Calculated properties

the gas-phase reaction AlHBr2 → AlBr2 + H by PBE0-D3(BJ) → Al-H bond length to the leaving ligand in the reactant 1.564 angstrom, summed Wiberg-Mayer bond order to the departing ligand 0.88, reciprocal of the compliance constant of the bond that breaks 228 N/m, q_Bader(leaving ligand) in the reactant -0.69 e, electronic dissociation energy to frozen fragments 337 kJ mol⁻¹